Simulation summary

According to r2SCAN meta-GGA, BiSc(BO3)2 [R-3] has a density of 5.41 g/cm³, an energy above competing phases of -4 meV/atom and a cohesive energy of 6.21 eV/atom.
According to r2SCAN+rVV10, Ti2WIn [Fm-3m] has a density of 9.66 g/cm³, an energy above competing phases of 104 meV/atom, a cohesive energy of 5.34 eV/atom and a states at Fermi level of 0.70 per eV per atom.
At the r2SCAN+U level, MgMoO12P3Ti [No. 161] shows a density of 3.35 g/cm³ and an energy above competing phases of 34 meV/atom.
According to r2SCAN+U+rVV10, In2O7V2 [No. 12] has a density of 5.06 g/cm³ and an energy above competing phases of 50 meV/atom.
According to DFT (PBEsol), HfN5Zr4 [No. 166] has a density of 8.69 g/cm³, an energy above competing phases of 12 meV/atom and a states at Fermi level of 0.37 per eV per atom.
At the r2SCAN meta-GGA level, Cu2Ga2Tb [No. 129] shows a density of 8.41 g/cm³, an energy above competing phases of 4 meV/atom and a states at Fermi level of 0.46 per eV per atom.
According to r2SCAN meta-GGA, Y3WB7 [Cmcm] has a density of 6.64 g/cm³, an energy above competing phases of -17 meV/atom, a cohesive energy of 6.42 eV/atom and a states at Fermi level of 0.12 per eV per atom.
According to r2SCAN+rVV10, Br2ClRb3 [No. 139] has a density of 3.25 g/cm³, an energy above competing phases of 10 meV/atom and a cohesive energy of 3.20 eV/atom.
According to r2SCAN0, F48Hf7Sn8Zr [No. 225] has a density of 3.91 g/cm³ and an energy above competing phases of 84 meV/atom.
According to r2SCAN meta-GGA, Ba2Cu2Mg [No. 166] has a density of 4.11 g/cm³, a cohesive energy of 2.73 eV/atom and a states at Fermi level of 0.82 per eV per atom.
At the r2SCAN meta-GGA level, BaF8PbSr2 [No. 139] shows a density of 5.36 g/cm³, an energy above competing phases of 9 meV/atom and a cohesive energy of 5.07 eV/atom.
At the r2SCAN meta-GGA level, Ca2CuNi2 [No. 71] shows a density of 4.78 g/cm³, an energy above competing phases of 12 meV/atom, a cohesive energy of 3.57 eV/atom and a states at Fermi level of 0.45 per eV per atom.
According to r2SCAN+rVV10, Cu2GeHgSe2Te2 [No. 5] has a density of 6.64 g/cm³, an energy above competing phases of 20 meV/atom and a cohesive energy of 3.13 eV/atom.
At the r2SCAN meta-GGA level, H3NiYb [No. 221] shows a density of 9.22 g/cm³, an energy above competing phases of 14 meV/atom, a cohesive energy of 3.28 eV/atom and a states at Fermi level of 0.48 per eV per atom.
According to r2SCAN meta-GGA, CSc3 [No. 164] has a density of 3.10 g/cm³, a cohesive energy of 5.33 eV/atom and a states at Fermi level of 0.578 per eV per atom.
At the r2SCAN meta-GGA level, O2Zn [No. 205] shows a density of 5.59 g/cm³, an energy above competing phases of 213 meV/atom and a cohesive energy of 3.27 eV/atom. In the lab, it shows a density of 5.5 g/cm³ (298 K).